Computed values

[GW (G0W0@r²SCAN)] cubic rubidium hexachloroplumbate [Fm-3m], start: r²SCAN: theoretical band gap = 3.44 eV